Calculated properties

Crystal  Case  Method  Remark  Result
subsurface O_i at the Al-terminated γ-TiAl(110) surface  indices of the four-atom cell, the most weakly bound atom of an adsorbed layer of 10.2 O atoms/nm² (7 per cell), with the others left on the surface, most stable site 2.15 to 5 Å deep  rev-vdW-DF2  -  height of the oxygen atom over the uppermost atoms of the pristine surface -2.83 Å; nearest-neighbor O–Al distance 1.88 Å; nearest-neighbor O–Ti distance 2.03 Å; shortest distance from this oxygen atom to another oxygen atom of the layer 3.01 Å; Bader effective charge of O -1.57 e
tetragonal MoSi₂(110) (Mo/Si-terminated) with O in a subsurface interstitial site  least tightly bound of 3 adsorbed O per cell (5.6 per nm²), incorporated at its most favorable site up to 2.15 Å into the slab, with the others kept on the surface  rev-vdW-DF2  metastable, as a structure with another adatom moved lies lower  height of the oxygen atom over the uppermost atoms of the pristine surface -0.52 Å; nearest-neighbor O–Si distance 1.74 Å; nearest-neighbor O–Mo distance 2.11 Å; shortest distance from this oxygen atom to another oxygen atom of the layer 2.38 Å; Bader effective charge of O -1.34 e
subsurface interstitial O under the ferromagnetic Ni(100) surface  1.8 O atoms/nm², lowest-energy site 2.15–4.3 Å below the surface  rev-vdW-DF2  -  height of the oxygen atom over the uppermost atoms of the pristine surface -3.36 Å; nearest-neighbor O–Ni distance 1.89 Å; Bader effective charge of O -0.98 e; magnetic moment change of the slab 0.0 μB